Computed values

Compound  Symmetry  System  Method  Result
C  Fd-3m  interstitial C next to interstitial H, charge -1, Cs symmetry, local vibrational mode: the 5th highest of 7 found about its light atoms, mostly of atoms other than the defect's H and C  r2SCAN  isotope shift of the harmonic wavenumber (¹³C in place of ¹²C at a C 1.31 Å from the defect's C) -33.3 cm-1
neutral Ne atom interacting with a neutral Y atom in vacuum  -  lowest electronic state found  scalar-relativistic r2SCAN  highest occupied orbital energy (1.8 Å apart) -2.99 eV; highest occupied orbital energy (2 Å apart) -3.10 eV; highest occupied orbital energy (2.2 Å apart) -2.85 eV; highest occupied orbital energy (2.4 Å apart) -2.97 eV; highest occupied orbital energy (2.6 Å apart) -3.06 eV; highest occupied orbital energy (2.8 Å apart) -3.11 eV